formula	space group	method	remark	result
Sr<sub>8</sub>IrRu<sub>3</sub>	Pm-3m	HSE06	doubtful: the cell and its end members may not have kept one structure	enthalpy of mixing ΔH<sub>mix</sub> from the Fm-3m end members Sr<sub>2</sub>Ir and Sr<sub>2</sub>Ru -12.99 meV atom⁻¹
CoCuSn<sub>8</sub>	C222	r2SCAN	-	crystallographic density D<sub>x</sub> 7.727 g cm⁻³; mean nearest-neighbor separation 2.692 angstrom; lattice parameter a 6.288 angstrom; lattice constant b 11.66 angstrom; unit-cell parameter c 6.285 angstrom; average nearest-neighbor distance at the 8-coordinate Co site 2.685 angstrom